PET-OMat-S+D3(BJ) (machine-learned potential) run on monoclinic CdSiO3, under uniaxial strain of -2% in the [010] direction finished: strain energy per atom = 2.647 meV/atom, uniaxial tensile stress (negative in compression) = -3.257 GPa
DFT-PBEsol run on tetragonal ThPb in P4/mmm, no. 123 finished: average DOS within approximately ±0.2 eV of the Fermi level = 0.737 states/eV per atom, average Fermi velocity = 4.431 10⁵ m/s
mTASK run on Au5Sn in R32 finished: average DOS within approximately ±0.2 eV of the Fermi level = 0.248 states/eV per atom
DFT (LDA) run on trigonal Cd2HgTe3 in P3m1, no. 156 finished: cell volume per atom = 32.8 A^3/atom